Computed values

α-cristobalite SiO2(101) with 4.9 single silanols per nm², C atom (in C12H29HfN3; bonded to 2 H, N and C; one of 5 alike) of the adsorbed product of the step O-Hf(NEt2)3* + H → O-Hf(NEt2)2(NEtCHMe)* + H2 (earlier: Hf(NEt2)4 binds at O-H and loses NEt2 as HNEt2), coverage 0.61 per nm² | PBEsol ΔSCF on r2SCAN+rVV10 geometries (remark: its lab check passed, but had no case like this; the product may have lower forms) | C 1s core-level binding energy (CLBE, from the surface's pre-adsorption vacuum level, aligned to one measured peak) 290.75 eV
aqueous conversion of [Mg(H3SiO4)(H2O)5]⁺ (octahedral, singlet, ligand bound by 1 O, protonated at O ×3) to [Mg(H3SiO4)(H2O)4]⁺ (trigonal bipyramidal, singlet, ligand bound by 1 O, protonated at O ×3), balanced by liquid water; ligand, in any protonation state: silicate | PBE0-D3(BJ)/SMD//B3LYP-D4 with no outer waters (remark: not checked against measurements) | change in standard Gibbs free energy at 25 °C 1.5 kJ/mol
cubic Laves phase YIr2, r2SCAN structure | r2SCAN + Boltzmann transport with a constant mean free path (remark: not checked against measurements) | three-axis-averaged transverse orbital Δρ/ρ(0) at Bℓ = 100 T nm (ℓ the mean free path) 4.7 % | three-axis-averaged transverse orbital Δρ/ρ(0) at Bℓ = 1000 T nm (ℓ the mean free path) 92 % | longitudinal orbital magnetoresistance Δρ/ρ at Bℓ = 100 T nm, averaged over three axes 1.3 % | longitudinal orbital magnetoresistance Δρ/ρ at Bℓ = 1000 T nm, averaged over three axes 18 %
Cl in place of one Ni atom in the top plane of the Ni-terminated δ-Ni2Si(100) surface, axes b < a < c, Cl relaxes off the site | r2SCAN+rVV10 on rescaled rev-vdW-DF2 geometries (remark: the same calculation in rev-vdW-DF2 missed its lab check on pure metals; the clean slab may be magnetic; metastable, as the impurity lies lower away from the site) | formation energy of substitutional Cl on the Ni site, with μ_Cl from gas-phase HCl − ½ H2 and μ_Ni from ferromagnetic bulk Ni -0.62 eV
Al1 N1 (P6_3mc, hexagonal), (10-10) cleavage through a layer of substitutional Y on Al sites, wurtzite structure, 1.62 Y per nm² or 1 per 4 primitive cells of the plane, neutral cell, cut between atomic planes 1.79 Å apart, with Al and N outermost on both sides, with Y on the relaxed surface after cleaving | DFT (r2SCAN) (remark: may depend on the slab's thickness; may be a surface state) | ionization potential (IP) of the highest occupied state for the Y-decorated surface 4.40 eV
the gas-phase dissociative ionization e⁻ + GeBrI3 → GeBrI2 + I⁺ + 2 e⁻ | CCSD(T)//ωB97X-D3(BJ) (remark: not checked against measurements) | 0 K thermochemical limit for the reaction 12.56 eV
gas-phase dissociative ionization e⁻ + SiH2(OMe) → SiH(OMe)⁺ + H + 2 e⁻ | CCSD(T)//ωB97X-D3(BJ) (remark: not checked against measurements) | 0 K thermochemical limit for the reaction 10.75 eV
bare (111) face of copper, reaction Ta(NMe2)5 → C10H29N5Ta* + H* (by C-H scission; Ta(NMe2)5 = pentakis(dimethylamido)tantalum), 0.88 nm² cell | r2SCAN+rVV10 (remark: crowded by its periodic images) | C–H separation at the saddle point for the bond that breaks 1.80 Å | lower bound on the imaginary frequency of the transition state 466 cm-1 | zero-point vibrational energy (ZPVE) correction to the transition-state energy vs separated reactants -0.18 eV
slab model of the antipolar orthorhombic Pbca HfO2 (100) surface (free-standing, 6 cation layers), indexed on a 10.0 × 5.2 × 5.0 Å cell, with 1 × (3 O replaced by 2 N) on each face per 26 Å² cell | r2SCAN+rVV10 (remark: not checked against measurements) | E_surf (mean of both faces, relative to the crystal and free NH3 and H2O at 0 K) 5.54 J m⁻² | energy measured from bulk monoclinic (P21/c) and reservoirs of free NH3 and H2O at 0 K 1540.3 meV per cation | ΔE_bulk of the parent phase relative to the m-phase (P21/c) 24.0 meV per cation | reaction energy ΔE of the bare slab with NH3, giving off H2O, per 3 O removed and 2 N incorporated (ΔE < 0 favourable) 5.207 eV | magnitude of the vacuum potential step across the slab 0.00 eV | ionization potential change ΔI compared with the bare slab (bulk valence band top to vacuum level, both faces averaged) -0.30 eV
c-Si, substitutional Au dopant next to F in an interstitial position, net spin 2 μB at charge 0 and 1 μB at charge -1 | HISS (remark: it has rearranged away from the named sites; the spin is unsure) | mass-weighted lattice relaxation ΔQ between the 0 and -1 charge states 7.37 amu^½ Å | maximum displacement of any atom between the q = 0 and q = -1 geometries 0.81 Å
WSi2, (530) surface, C11b structure, unreconstructed, vicinal to (110) | LDA on rescaled PBEsol geometries (remark: not checked against measurements) | E_surf 2.79 J m⁻²
a 6-atom Ni cluster on Mo(110), lowest form found, unreacted with the surface | RPBE (remark: the same calculation in r2SCAN+rVV10 missed its lab check) | per-atom dissociation energy of the supported cluster into isolated adatoms 0.21 eV | detachment energy of one atom to an isolated adatom 0.36 eV | E_form per atom (vs. bulk metal) -0.17 eV | Eb = (E_slab + n E_atom − E_cluster/slab)/n 4.30 eV | ΔE of fission into supported clusters of size 4 and 2 0.33 eV | ΔE of fission into supported clusters of size 3 and 3 0.34 eV
bare (0001) face of ruthenium, reaction [I]* + Hf(NMe2)4 → NMe2* + [I]Hf(NMe2)3 (Hf(NMe2)4 = tetrakis(dimethylamido)hafnium) at a full inhibitor layer of iodoethane (bound by EtI → C2H4* + I* + ½ H2; 2.5 per nm²), 1.57 nm² cell, gas at 10 Pa | transition-state theory on optB88-vdW//r2SCAN+rVV10 (remark: not checked against measurements; from a constrained structure, not a true saddle; the products lie above the transition state; with estimated vibrations) | common logarithm of the net per-site reaction rate in s⁻¹ at 150 °C, competition from other reactions ignored -15.0 | common logarithm of the net per-site reaction rate in s⁻¹ at 250 °C, competition from other reactions ignored -13.4 | common logarithm of the net per-site reaction rate in s⁻¹ at 350 °C, competition from other reactions ignored -12.2
reaction 2 RuCp2(g) + 3 SiH2I2(g) → Ru2Si3(s) + 10 C2H2(g) + 3 H2(g) + 3 I2(g) | optB88-vdW//rev-vdW-DF2 (remark: this method missed its lab check, putting depositions too far uphill) | reaction energy without zero-point or thermal corrections 21.19 eV | reaction free energy at 200 °C with each gas at 1 bar 12.09 eV | reaction free energy at 300 °C with each gas at 1 bar 10.40 eV | reaction free energy at 400 °C with each gas at 1 bar 8.69 eV
clean NiAl(110), Cl atom (bonded to Ga, and to Al of the surface; one of 2 alike) of intact adsorbed GaCl3, coverage 1.08 per nm² | RPBE ΔSCF on r2SCAN+rVV10 geometries (remark: its lab check passed, but had no case like this; at best metastable, as a reacted form is lower) | chlorine 2p3/2 electron binding energy below the Fermi level after calibration against a single experimental peak 198.51 eV
gas-phase dissociative ionization e⁻ + AlH2Ph → AlHPh + H⁺ + 2 e⁻ | PBE0-D3(BJ)//ωB97X-D3(BJ) (remark: not checked against measurements) | 0 K thermochemical limit for the reaction 17.05 eV
gas-phase reaction Mo(CH2CHCH2)4 → Mo(CH2CHCH2)2 + CH2CHCH2CH2CHCH2 | ωB97M(2)//PBE0-D3(BJ) (remark: not checked against measurements; far from the other functionals; a ground state's spin is unsure) | heat of reaction, ΔH, at 298 K 271.3 kJ/mol
a-In2O3, O atom (of those within 4 Å) whose 1s level changes most at an O vacancy (charge 0) | LAK with a full core hole on r2SCAN geometries (remark: such values missed their lab check; a learned potential made the glass; most sites may ionize in a larger cell; some sites aren't minima in HSE06; some sites include a lasting rearrangement of the glass) | mean O K-edge XAS centroid shift over 12 sites, relative to the same atom in the defect-free structure 0.00 eV | minimum signed shift among 12 sites of the O K-edge NEXAFS centroid from that of the same atom in the defect-free cell -0.37 eV | O K-edge XANES centroid shift vs. the same atom without the defect (max of 12 sites) 0.48 eV | O K-edge XAS centroid shift std. dev. (1σ, 12 sites) 0.23 eV | shift of the centroid of the O K-edge absorption (relative to the same atom without the defect, mean over the 5 sites where it's bonded to 3 In) -0.04 eV | shift of the centroid of the O K-edge absorption (relative to the same atom without the defect, mean over the 7 sites where it's bonded to 4 In) 0.03 eV
C1 W1 (P-6m2, hexagonal), S randomly substituted for C, 11.8 per 100 lattice sites, or 24% of the C sites, atoms at rest, averaged over directions | r2SCAN + Kubo-Greenwood on PBEsol geometries (remark: not checked against measurements) | ρ_res 82.2 micro-ohm cm | ratio of residual resistivity ρ0 to defect content 7.0 μΩ cm per % of sites
Zr2Al2O7 (amorphous), reaction Al-O + NH3 → Al-NH2 + H-O of one molecule with one Al-O bond, at one 1.96 Å bond picked as typical, with the attacked Al bonded to 5 O, and the leaving O to 1 Al and 2 Zr at angles of 102° and 139° to the bond, with the molecule beside it, before it reacts | r2SCAN+rVV10 (remark: a learned potential made the glass; other bonds change too) | Bader atomic charge Q of the attacked aluminum centre 2.51 e | Bader charge of the leaving oxygen -1.37 e | atoms-in-molecules (AIM) net charge of the molecule's nitrogen -1.54 e | Bader effective charge of the H atom that undergoes transfer 0.46 e
clean TiN(100), Hf atom (in Cl2Hf; bonded to 2 Cl, and to N of the surface) of the adsorbed product of the step HfCl3* → HfCl2* + Cl* (earlier: HfCl4 dissociates at its bond to Cl), coverage 0.86 per nm² | RPBE ΔSCF on r2SCAN+rVV10 geometries (remark: its lab check passed, but had no case like this; its calibration, in a metal, may not carry over; the product may have lower forms; less sure for a transition metal in a compound) | hafnium 4f7/2 electron binding energy below the Fermi level after calibration against a single experimental peak 15.07 eV
gas-phase reaction BH2I → BHI + H | a collision-limit estimate on ωB97M-V//PBE0-D3(BJ) with Lindemann falloff (remark: not checked against measurements) | log10(k_max / s⁻¹) at 300 °C in 100 Pa N2, with k_max an upper bound on the rate constant -27.8
ZrO2 in the antipolar orthorhombic phase, space group Pbca (No. 61), clamped to the polar phase's (001) plane at -1% biaxial strain, in its own lowest orientation | HSE06 on r2SCAN+rVV10 geometries (remark: not checked against measurements) | HOMO offset relative to the polar Pca2_1 film, with levels aligned at the anions -0.12 eV | lowest unoccupied level relative to that of the polar Pca21 film, aligned at the anions -0.13 eV
Ga1 In1 O4 Zn1 (R3m, rhombohedral), N substituting for O, on the 3a site with 3 Ga neighbours at a mean 1.91 Å | hybrid DFT (HSE06) (remark: not converged with the cell's size; a charge may not be stable; the host's gap may be too narrow; not checked against measurements) | E(+1/0) - E_VBM 0.07 eV | E_CBM - E(+1/0) 2.96 eV
CH3C(CH2)OH adsorbed on CoSi2(110) exposing both Co and Si atoms | optB88-vdW//rev-vdW-DF2 (remark: the same calculation in rev-vdW-DF2 missed its lab check) | E_ads (negative if bound) -1.38 eV | formation energy referenced to gas-phase CH4, H2O and H2 1.94 eV
a-In–Ga–Zn–O with cation ratio In:Ga:Zn = 1:3:2, Zn atom (neighbours O at 1.85, 1.90 and 1.93 Å; nearest metal Ga at 3.11 Å; 2.38 Å from the defect) at interstitial H (charge +1; as a hydroxyl; nearest metals Zn at 2.4 Å, Ga at 2.4 Å, In at 2.7 Å, Zn at 3.1 Å and In at 3.1 Å) | HSE06 on r2SCAN geometries (remark: such values missed their lab check; a learned potential made the glass) | ⁶⁷Zn quadrupole coupling C_Q (eQV_zz/h) 52.5 MHz | asymmetry ηQ of the quadrupole coupling tensor 0.38
gas-phase oxidative addition RhCp(CO) + CH4 → RhH(CH3)Cp(CO) | CCSD(T)//ωB97X-D3(BJ) (remark: the same calculation in ωB97M-V missed its lab check on transition metals' reaction enthalpies) | reaction enthalpy ΔHr (298 K) -81.0 kJ/mol
substrate-free 1L 2H-MoTe2 with one O adatom | hybrid DFT (HSE06) (remark: the same atoms are lower as another defect; such sites, shapes and spins missed their lab check) | M_tot (spin only, q = 0) 0.0 μB | nearest-neighbour O–Te distance in charge state 0 1.82 Å | O atom height h relative to the outer atomic plane of the sheet at charge 0 1.60 Å | net Bader charge of O in the 0 charge state -1.07 e | nearest-neighbour O–Te distance in charge state -1 1.82 Å | O atom height h relative to the outer atomic plane of the sheet at charge -1 1.55 Å
aqueous-phase hydrolysis of the Ge-Si linkage by water in the Ge(OH)3-SiH3 cluster representing SiGe, 3 further explicit waters, in pure water, associative path | LC-ωPBE-D3(BJ)/SMD//B3LYP-D4 (remark: this method missed its lab check; in ωB97M-V/SMD it lies below a neighboring minimum, so is no barrier from that side) | ΔG‡(TS1) relative to separated reactants (Ge–O formation + 2 H transfers, 25 °C) 83.5 kJ/mol | ΔG‡ of TS3 (step with 2 H transfers) with respect to the separated reactants at 25 °C 170.0 kJ/mol
bare Ge(100), with buckled dimers (p(2×2)), Zn atom (in C2H5Zn; bonded to C, and to Ge of the surface) of reacted ZnEt2 (split into C2H5Zn (on Ge) and C2H5 (on Ge)), coverage 0.78 per nm² | HSE06 ΔSCF on r2SCAN+rVV10 geometries (remark: not checked against measurements; other products may be lower) | core-level Zn 2p3/2 binding-energy shift (relative to Zn bonded to 2 C in gaseous ZnEt2) -1.50 eV
tBuOH adsorbed on bare NiSi(010), in the setting Pnma, whose b is the shortest axis, coverage 0.89 per nm², intact | vdW-DF2 (remark: the thin slab distorts; the surface is metastable, as it has a lower form) | closest bonding distance of adsorbate O to surface Si 1.94 Å
amorphous In-Zn oxide (In:Zn = 1:2), In atom (bonded to 6 O; 2.47 Å from the defect) at interstitial H (charge -1; as H on metal; nearest metals Zn at 1.6 Å, In at 2.3 Å, In at 2.5 Å, Zn at 2.8 Å and In at 3.1 Å) | LAK on r2SCAN geometries (remark: such values missed their lab check, which had only other elements; a learned potential made the glass; the structure isn't a minimum in HSE06; usually not the lowest form at this charge; includes a lasting rearrangement of the glass) | ¹¹⁵In nuclear quadrupole coupling constant (C_Q) 158 MHz